Computed values

trigonal HfNbCSn(11-20) slab in No. 164, 8.2 Å film by GGA-PBEsol => work function 3.8 eV
WHfO4, (100)-oriented film, about 10 Å thick ({110} on the underlying tetragonal axes) by r²SCAN => work function 4.9 eV
PdSrSb, (11-20)-oriented film, about 9 Å thick (on the ordered crystal's own axes), with P for the outermost Sb by r²SCAN => work function 3.4 eV
Ca2N2S in C2/c, (010) surface, 5.8 Å film by TM => work function 3.0 eV
hexagonal BiIn(11-20) slab in No. 187, 8.6 Å film by optPBE-vdW => work function 4.3 eV
tetragonal Co4ScSb2(100) slab in No. 136, 7.3 Å film by BEEF-vdW => work function 4.7 eV
Nb3Te2 in I4/mmm, sheet, 1 layer by rev-vdW-DF2 => work function 4.0 eV
rhombohedral InTi3S6(11-20) slab in No. 148, 11.6 Å film by r²SCAN => work function 5.2 eV
tetragonal VTiAs(100) slab in No. 129, 10.6 Å film by r²SCAN+D3(BJ)+SOC => work function 4.0 eV
GaRh3, (111)-oriented film, about 13 Å thick, with In for the outermost Ga by HSE12s => work function 4.8 eV
rhombohedral InZn2Ba4(0001) slab in No. 166, 9.3 Å film by r²SCAN => work function 2.2 eV
hexagonal InPdTi(10-10) slab in No. 189, 17.6 Å film by HSE06 (remark: doubtful) => work function 4.3 eV
rhombohedral MoSiC2(11-20) slab in No. 160, 9.3 Å film by LDA => work function 4.8 eV
cubic AuPtScMg(110) slab in No. 216, 4.6 Å film by r²SCAN => work function 3.8 eV
tetragonal Al5NiFe4(110) slab in No. 123, 6.1 Å film by r²SCAN (remark: doubtful) => work function 4.6 eV
ScCa2O3, (001)-oriented film, about 10 Å thick ({110} on the underlying cubic axes), with Sr for the outermost Ca by HSE06 => work function 3.2 eV
cubic ZnAuLaCa(110) slab in No. 216, 10.3 Å film by GGA-PBEsol => work function 3.0 eV
cubic Au2ScMg(110) slab in No. 225, 11.7 Å film by r²SCAN+SOC => work function 3.9 eV
tetragonal Pd2Co(001) slab in No. 139, 5.5 Å film by HSE06 => work function 4.7 eV
Ti3SiC in Pnma, (001) surface, 11.8 Å film by HISS => work function 4.1 eV
cubic V(111) slab in No. 229, 3.4 Å film by r²SCAN-L => work function 4.2 eV; vs measured: V (Im-3m): work function 4.3 eV (bulk)
orthorhombic Pd2SrSb(100) slab in No. 62, 11.6 Å film by r²SCAN+SOC => work function 4.1 eV
triclinic Pt3La3Ge(010) slab in No. 2, 10.9 Å film by r²SCAN => work function 2.6 eV
cubic InAg2Zr(110) slab in No. 225, 9.5 Å film by rev-vdW-DF2 => work function 4.7 eV